Simulation summary

Calculations on As1 Co1 Rh1 in P-62m (at 6 GPa) with PBEsol yield a density of electronic states g(E) within roughly 0.2 eV on either side of the Fermi level of 1.173 states/eV per atom, a spin polarisation near the Fermi level of -85.25 % and a largest atomic spin magnetic moment of 1.066 Bohr magnetons.
Calculations on Ge2 Si3 Sn1 in P3m1 with PW91 yield a density of electronic states g(E) within roughly 0.2 eV on either side of the Fermi level of 0.084 states/eV per atom.
With revPBE, we obtain for Ta1 Te4 W1 in P-6m2 a density of electronic states g(E) within roughly 0.2 eV on either side of the Fermi level of 0.523 states/eV per atom.
Calculations on Ru1 Si1 in P63/mmc (started as NiAs type) with PBE yield a density of electronic states g(E) within roughly 0.2 eV on either side of the Fermi level of 0.546 states/eV per atom.
With PBEsol, we obtain for BiSb in Pm-3m (remark: doubtful) a density of electronic states g(E) within roughly 0.2 eV on either side of the Fermi level of 0.605 states/eV per atom.
With revTPSS, we obtain for Co1 Ni1 Si6 V1 in I4mm (+3% biaxial strain in the (001) plane, other dimensions held) a density of electronic states g(E) within roughly 0.2 eV on either side of the Fermi level of 0.364 states/eV per atom.
Calculations on alpha-Ti in P63/mmc with PBEsol yield a density of electronic states g(E) within roughly 0.2 eV on either side of the Fermi level of 1.066 states/eV per atom and an average electron speed at the Fermi level of 2.733 10⁵ m/s.
Calculations on an atomically thin sheet of ordered MoS0.25Se0.25Te1.5 with LDA yield a density of electronic states g(E) within roughly 0.2 eV on either side of the Fermi level of 0.336 states/eV per atom.